Calculated properties

| Crystal | Space group | System | Functional | Remark | ¹⁷⁷Hf principal hyperfine coupling constant (smallest in magnitude) [MHz] | ¹⁷⁷Hf A-tensor eigenvalue of intermediate magnitude [MHz] | Largest-magnitude principal value of the ¹⁷⁷Hf hyperfine tensor [MHz] |
|---|---|---|---|---|---|---|---|
| monoclinic HfO2 | #14 | Ba–S defect pair (Ba_Hf–S_O), charge -1, spin 1/2, on the O site with 3 Hf at a mean 2.08 Å, about C1 symmetry, nucleus: Hf with 6 O at 2.00 to 2.22 Å and 1 S at 2.51 Å, 2.51 Å from the atom with the most spin | HSE | this charge is never the stable one; the isotropic part lacks core polarization | -7.45 | -9.32 | -10.4 |